Relaxed structures from a DFT study of these cases:
- solid Nd(iPr-guan)3; molecular crystal
- gaseous Nd(iPr-guan)3

They can include metastable forms, forms that only their symmetry keeps from distorting, and reference structures, such as a clean host or a free molecule. Many lattices were held, and may come from another functional.

The crystal (NdC27H60N9), relaxed in rev-vdW-DF2 with the lattice free:
{"group": "C2/c", "cell": {"a": 18.726, "b": 12.644, "c": 28.742, "beta": 93.02}, "sites": [["C", "8f", 0.0046, 0.2868, 0.135], ["C", "8f", 0.0049, 0.3597, 0.8145], ["C", "8f", 0.0066, 0.2452, 0.9309], ["C", "8f", 0.0141, 0.2828, 0.3139], ["C", "8f", 0.0328, 0.3803, 0.3903], ["C", "8f", 0.0625, 0.3195, 0.6631], ["C", "8f", 0.0692, 0.0597, 0.1206], ["C", "8f", 0.0735, 0.0612, 0.8036], ["C", "8f", 0.0968, 0.3668, 0.5844], ["C", "8f", 0.098, 0.4499, 0.9984], ["C", "8f", 0.101, 0.0993, 0.0408], ["C", "8f", 0.106, 0.2099, 0.5328], ["C", "8f", 0.1182, 0.2364, 0.1027], ["C", "8f", 0.1237, 0.3022, 0.7], ["C", "8f", 0.1272, 0.0418, 0.4213], ["C", "8f", 0.1311, 0.4419, 0.5105], ["C", "8f", 0.1321, 0.0167, 0.2379], ["C", "8f", 0.158, 0.0777, 0.3756], ["C", "8f", 0.179, 0.4464, 0.2816], ["C", "8f", 0.1992, 0.182, 0.3834], ["C", "8f", 0.1996, 0.2778, 0.2373], ["C", "8f", 0.2014, 0.2195, 0.9403], ["C", "8f", 0.2026, 0.4298, 0.4875], ["C", "8f", 0.2039, 0.0249, 0.8117], ["C", "8f", 0.2279, 0.3891, 0.2487], ["C", "8f", 0.2324, 0.3574, 0.8819], ["C", "8f", 0.2394, 0.2096, 0.0766], ["H", "8f", 0.0031, 0.3562, 0.2042], ["H", "8f", 0.0062, 0.436, 0.7032], ["H", "8f", 0.0114, 0.4561, 0.3765], ["H", "8f", 0.0116, 0.1666, 0.9142], ["H", "8f", 0.0131, 0.2163, 0.2045], ["H", "8f", 0.015, 0.2135, 0.3824], ["H", "8f", 0.0159, 0.0274, 0.1102], ["H", "8f", 0.0232, 0.3037, 0.7883], ["H", "8f", 0.0235, 0.3775, 0.4278], ["H", "8f", 0.0336, 0.3041, 0.91], ["H", "8f", 0.0339, 0.0033, 0.3067], ["H", "8f", 0.035, 0.2414, 0.9656], ["H", "8f", 0.0454, 0.4417, 0.0135], ["H", "8f", 0.0485, 0.1222, 0.7803], ["H", "8f", 0.0492, 0.3726, 0.8407], ["H", "8f", 0.0501, 0.0638, 0.027], ["H", "8f", 0.0505, 0.2416, 0.6469], ["H", "8f", 0.067, 0.0962, 0.1551], ["H", "8f", 0.0722, 0.274, 0.3105], ["H", "8f", 0.0836, 0.2136, 0.4964], ["H", "8f", 0.0848, 0.0967, 0.8381], ["H", "8f", 0.0906, 0.4401, 0.9603], ["H", "8f", 0.091, 0.3792, 0.3861], ["H", "8f", 0.0911, 0.1025, 0.4345], ["H", "8f", 0.0917, 0.0809, 0.2362], ["H", "8f", 0.0938, 0.3812, 0.4959], ["H", "8f", 0.0972, 0.0328, 0.9169], ["H", "8f", 0.1038, 0.1264, 0.5441], ["H", "8f", 0.1074, 0.0077, 0.6234], ["H", "8f", 0.1078, 0.2478, 0.7277], ["H", "8f", 0.113, 0.0938, 0.35], ["H", "8f", 0.1143, 0.1656, 0.0182], ["H", "8f", 0.1145, 0.0448, 0.7123], ["H", "8f", 0.1244, 0.4532, 0.2654], ["H", "8f", 0.1329, 0.3859, 0.0126], ["H", "8f", 0.1405, 0.3777, 0.7164], ["H", "8f", 0.1432, 0.0382, 0.0389], ["H", "8f", 0.1475, 0.2816, 0.2174], ["H", "8f", 0.1565, 0.2671, 0.9519], ["H", "8f", 0.1623, 0.2343, 0.5336], ["H", "8f", 0.1651, 0.2433, 0.3982], ["H", "8f", 0.1705, 0.268, 0.6838], ["H", "8f", 0.1707, 0.0286, 0.448], ["H", "8f", 0.1756, 0.4031, 0.3147], ["H", "8f", 0.1819, 0.1663, 0.912], ["H", "8f", 0.183, 0.0502, 0.2277], ["H", "8f", 0.1878, 0.4085, 0.8917], ["H", "8f", 0.1927, 0.2318, 0.2694], ["H", "8f", 0.1955, 0.4358, 0.4492], ["H", "8f", 0.1984, 0.473, 0.7895], ["H", "8f", 0.2126, 0.3054, 0.8531], ["H", "8f", 0.2183, 0.2119, 0.3502], ["H", "8f", 0.219, 0.1208, 0.7333], ["H", "8f", 0.2218, 0.1701, 0.9697], ["H", "8f", 0.2239, 0.1546, 0.0478], ["H", "8f", 0.2254, 0.0913, 0.1313], ["H", "8f", 0.2281, 0.3533, 0.4963], ["H", "8f", 0.2372, 0.2346, 0.216], ["H", "8f", 0.2396, 0.4931, 0.4997], ["H", "8f", 0.246, 0.169, 0.4076], ["N", "8f", 0.0671, 0.2752, 0.5642], ["N", "8f", 0.082, 0.2968, 0.1317], ["N", "8f", 0.0846, 0.3953, 0.6283], ["N", "8f", 0.0924, 0.1373, 0.0876], ["N", "8f", 0.1393, 0.0247, 0.7848], ["N", "8f", 0.1404, 0.4302, 0.5612], ["N", "8f", 0.1797, 0.2774, 0.0885], ["N", "8f", 0.2055, 0.0029, 0.8577], ["N", "8f", 0.2332, 0.4505, 0.2059], ["Nd", "8f", 0.1672, 0.4499, 0.1279]]}

A free molecule (27 C, 60 H, 9 N and 1 Nd atoms), relaxed in rev-vdW-DF2:
97
pbc="F F F"
H -2.036 0.436 -4.4
H -1.85 -0.886 -5.589
H -0.962 0.649 -5.819
H 1.209 -0.769 -5.778
H 0.327 -2.291 -5.463
H 1.547 -1.701 -4.291
H 5.312 1.389 2.248
H 3.916 0.444 2.857
H 4.303 2.035 3.575
H 3.622 4.14 2.222
H 2.966 3.815 0.587
H 4.698 3.536 0.929
H -3.289 -3.28 3.691
H -2.822 -3.443 1.969
H -4.511 -3.05 2.406
H -5.01 -0.608 3.12
H -3.571 0.449 3.278
H -3.851 -0.866 4.456
H 1.232 2.768 -1.565
H 1.37 3.563 -3.165
H 1.991 1.905 -2.933
H -1.143 3.967 -3.294
H -2.283 2.612 -3.046
H -1.336 3.244 -1.676
H -1.352 -3.079 -0.569
H -1.653 -4.293 -1.851
H -2.271 -2.628 -2.033
H 1.976 -3.406 -2.41
H 0.837 -4.757 -2.135
H 1.196 -3.607 -0.822
H -1.107 1.927 2.587
H -0.613 3.232 3.711
H 0.334 1.72 3.622
H 0.516 4.573 0.365
H -1.005 3.697 0.665
H -0.455 4.936 1.822
H 2.797 -0.881 -1.742
H 4.585 -0.774 -1.723
H 3.598 0.713 -1.655
H 3.805 -1.899 1.797
H 4.755 -2.276 0.33
H 2.983 -2.472 0.324
H 1.415 -1.13 2.89
H 1.069 -2.054 4.385
H 0.094 -0.614 3.976
H 1.131 -3.371 1.574
H -0.399 -4.272 1.704
H 0.732 -4.222 3.088
H -2.985 0.394 -1.602
H -4.758 0.325 -1.357
H -3.746 -1.096 -0.978
H -3.614 2.392 1.59
H -4.725 2.351 0.19
H -2.969 2.51 -0.066
H -0.154 1.843 -4.14
H -0.273 -2.945 -3.436
H 1.507 3.523 2.424
H 4.493 0.19 0.578
H -1.174 -2.664 3.475
H -4.398 0.054 1.099
N -0.24 -0.621 -4.264
N 3.377 2.09 1.69
N -3.137 -1.469 2.575
N -0.423 0.775 -2.323
N 0.177 -1.41 -2.039
N 1.08 1.999 1.007
N 2.374 0.139 0.722
N -0.931 -1.613 1.646
N -2.278 0.11 0.988
C -1.319 -0.072 -5.057
C 0.753 -1.389 -4.982
C 4.274 1.457 2.631
C 3.675 3.463 1.347
C -3.449 -2.878 2.671
C -3.935 -0.581 3.389
C 1.185 2.603 -2.655
C -1.302 3.02 -2.755
C -1.428 -3.231 -1.659
C 1.04 -3.698 -1.909
C -0.241 2.449 3.029
C -0.116 4.131 1.151
C 3.658 -0.334 -1.319
C 3.81 -1.845 0.697
C 0.611 -1.491 3.554
C 0.308 -3.635 2.257
C -3.785 0.004 -0.949
C -3.739 2.028 0.558
C -0.181 2.022 -3.049
C -0.123 -2.808 -2.35
C 0.641 3.051 1.924
C 3.635 -0.404 0.215
C -0.377 -2.367 2.77
C -3.595 0.507 0.489
C -0.162 -0.419 -2.879
C 2.28 1.411 1.141
C -2.118 -0.992 1.738
Nd 0 0 0
